amorphous indium gallium zinc oxide with an atomic ratio of In:Ga:Zn = 4:1:1, O atom (neighbours Ga at 1.85 Å (which has 4 O), In at 2.16 Å (6 O), In at 2.16 Å (5 O); 2.09 Å from the defect) at an O vacancy (charge +2; the missing O was bonded to 2 In and 1 Ga; nearest metals In at 2.1 Å, In at 2.2 Å, Ga at 2.2 Å, In at 3.2 Å and In at 3.9 Å) / r2SCAN (remark: such values missed their lab check; a learned potential made the glass) / quadrupole coupling C_Q of ¹⁷O: 4.51 MHz / field-gradient asymmetry η: 0.36
aqueous-phase reaction of H2O with Si(SiH3)F2-SiH3 (Si cluster model) that breaks the Si-Si bond, associative reaction in pure water with 3 more waters included explicitly, alternative to the lowest route found / DLPNO-CCSD(T)/CBS//B3LYP-D4 plus ωB97M-V/SMD solvation (remark: this method missed its lab check) / Gibbs energy barrier at 25 °C (largest rise from the reactants or any minimum reached first): 95.5 kJ/mol
structurally rearranged NH2- and NH-functionalized amorphous Si3N4 with fluorine in place of 0.9 NH2 groups per square nanometer, surface unit cell of 1.16 nm² / rev-vdW-DF2//r2SCAN+rVV10 (remark: one patch of a glass that a learned potential made) / shift of the vacuum level from the unmodified surface (against the potential deep in the slab): 0.07 eV
TiN(111) with a monolayer of O occupying the next N sites and an H:O ratio of 1:3 in that layer, versus amorphous SiO2 with 4.1 OH per nm², initial uptake of bis(cyclopentadienyl)ruthenium with no inhibitor, precursor supplied at 10 Pa / transition-state theory on rev-vdW-DF2//r2SCAN+rVV10 (no better than guessing on published processes) (remark: this method missed its lab check on sticking probabilities; first steps on ideal surfaces, not a film's selectivity; one patch of a glass that a learned potential made; the slab has a lower form; this approach missed its lab check on selectivity; uptake on oxidised TiN may be too low) / log10 of the uptake rate on oxidised TiN over that on SiO2 (150 °C): -4.4 / log10 of the uptake rate on oxidised TiN over that on SiO2 (250 °C): -4.4 / log10 of the uptake rate on oxidised TiN over that on SiO2 (350 °C): -4.3